Simulation summary

compound & space group & system & method & result \\
\hline
L12 Pt$_3$Zr & Pm$\bar{3}$m & under biaxial strain of +0.75% in the (001) plane & HSE & DOS near E$_F$ (about ±0.2 eV) 0.100 states/eV per atom; energy relative to the unstrained structure 2.009 meV atom⁻¹; mean in-plane stress σ$_∥$ (positive = tensile) 2.638 GPa \\
ZnNiAs & F$\bar{4}$3m & - & r2SCAN+rVV10 & enthalpy of formation -0.26 eV atom⁻¹ \\